{"compound": "4H-SiC", "space_group": "P6₃mc", "system": "Au substitutional on Si, 4H polytype, charge +1, spin 1, on the hexagonal site of Si, about Cs symmetry, nucleus: Au with 4 C at 2.09 to 2.14 Å, part of the defect, 2.14 Å from the atom with the most spin", "method": "HSE06", "remark": "transition-metal guests' couplings missed their lab check; the ground state is unsure; the orbital term is left out, and may be large", "¹⁹⁷Au hyperfine A-tensor eigenvalue closest to zero [MHz]": -64.0, "¹⁹⁷Au principal hyperfine coupling constant of intermediate magnitude [MHz]": -72.5, "principal component of the ¹⁹⁷Au HFC tensor with the largest absolute value [MHz]": -99.3, "core contribution to the ¹⁹⁷Au Fermi-contact term (A1c) [MHz]": -15.2}
{"compound": "C", "space_group": "Fd-3m", "system": "Au on C's site, charge -1, spin 1, about C3v symmetry, nucleus: Au with 6 C at 1.89 to 2.54 Å, part of the defect and with the most spin", "method": "HSE06", "remark": "transition-metal guests' couplings missed their lab check; the orbital term is left out, and may be large", "¹⁹⁷Au hyperfine A-tensor eigenvalue closest to zero [MHz]": -46.0, "¹⁹⁷Au principal hyperfine coupling constant of intermediate magnitude [MHz]": -46.0, "principal component of the ¹⁹⁷Au HFC tensor with the largest absolute value [MHz]": -102, "core contribution to the ¹⁹⁷Au Fermi-contact term (A1c) [MHz]": -18.7}